DFT results

Q: What does DFT (r2SCAN) give for Zr3N(11-23) surface (space group R-3c, rhombohedral)?
A: The molecular H2O adsorption energy (DFT, r2SCAN) is -1.10 eV.